Ag impurity in a Σ13 [001](510) symmetric tilt boundary of BCC Mo, on Mo sites, solute coverage 1.32 atoms/nm² by r2SCAN + Landauer transport (remark: this method missed its lab check on pure metals' clean boundaries; may not be converged) -> specific resistance added to the clean boundary's 0.215 fΩ m², specific resistance 0.803 fΩ m², mean electron reflection probability 49.8 %, Landauer conductance per area 0.6195 ×10¹⁵ S/m²